Simulation summary

r2SCAN predicts that Ag₇Mg (No. 69) has a formation energy of -0.06 eV/atom.